Rh(CH$_{2}$CHCH$_{2}$)$_{3}$* → Rh(CH$_{2}$CHCH$_{2}$)$_{2}$* + CH$_{2}$CHCH$_{2}$* on NH-precovered Rh(211) (7.9 NH/nm²), 1.78 nm² of surface per periodic cell by RPBE//rev-vdW-DF2 => energy of the transition state relative to the gas-phase reactant 1.21 eV
amorphous In-Ga-Zn oxide (In:Ga:Zn = 3:2:1), Ga atom (bonded to 4 O; 3.05 Å from the defect) at an O vacancy (charge 0; the missing O was bonded to 2 In and 1 Ga; nearest metals In at 1.7 Å, In at 1.9 Å, Ga at 2.6 Å, Ga at 3.1 Å and Ga at 3.4 Å) by LAK on r2SCAN geometries (remark: such values missed their lab check; a learned potential made the glass) => quadrupole coupling C_Q of ⁷¹Ga -20.5 MHz
α-cristobalite SiO$_{2}$(101) surface with 4.9 single silanol groups per nm², C atom (in C3MnO3; bonded to O and Mn; one of 3 alike) of the adsorbed product of the step O-H* + Mn(MeCp)(CO)3 → O-Mn(CO)3* + MeCpH, adsorption density 0.61 nm⁻² by r2SCAN+rVV10 (remark: the product may have lower forms) => bond length C-O 1.15 Å, bond length C-Mn 1.76 Å, height above the adsorbate-free surface's top heavy atom 1.1 Å
clean monoclinic ZrO$_{2}$($\bar{1}$11) slab, surface Zr atom (bonded to 6 O and H; 1.3 Å below the adsorbate-free surface's top heavy atom) beside intact adsorbed trisilylamine, adsorption density 0.75 nm⁻² by r2SCAN+rVV10 (remark: at best metastable, as a reacted form is lower) => shortest bond length Zr-O 2.10 Å, longest bond length Zr-O 2.18 Å, bond length Zr-H 2.16 Å
OH adsorbed on Ir(211) precovered with 1.6 (EtCp) per nm², 1.82 nm² cell by rev-vdW-DF2 => net Bader charge on the adsorbate -0.44 e, work function change on adsorption -0.03 eV, highest harmonic wavenumber of the adsorbate 3589 cm-1
the reaction Zr(CH3)2Cp2* → Zr(CH3)Cp2* + CH3* on Al-terminated D023-ZrAl3(110) by harmonic transition-state theory on RPBE//rev-vdW-DF2 (remark: the barrier may be too low, as DFT didn't follow the whole path; the barrier may be far too high, as the path may not begin at the reactant's lowest pose) => log10 of the backward rate constant in s⁻¹ (300 °C, per site at unit coverages) 4.3, log10 of the reaction probability per collision from the gas (300 °C) -11.4
ferroelectric lithium metaniobate (space group R3c, #161), Pd in an interstitial position by r2SCAN meta-GGA (remark: the guest may have taken a host atom's site; this charge state isn't settled) => Bader charge of the Pd atom (defect charge +5) 1.60 e
C on O's site with added H near the interface of amorphous Al2O3 on amorphous In3GaZn2O8, 5.3 Å into the amorphous In3GaZn2O8 from interface 1 by HSE06 hybrid DFT (remark: one site in one model; includes a wider rearrangement of the stack; an unsure charge correction; the passivant doesn't stay bonded at the defect; its depth differs with its charge; not checked against measurements) => binding energy (positive if bound) relative to a free H atom (Fermi level at the VBM of amorphous In3GaZn2O8) 5.26 eV, binding energy (positive if bound) relative to a free H atom (Fermi level at mid-gap of amorphous In3GaZn2O8) 4.13 eV, binding energy (positive if bound) relative to a free H atom (Fermi level at the CBM of amorphous In3GaZn2O8) 2.99 eV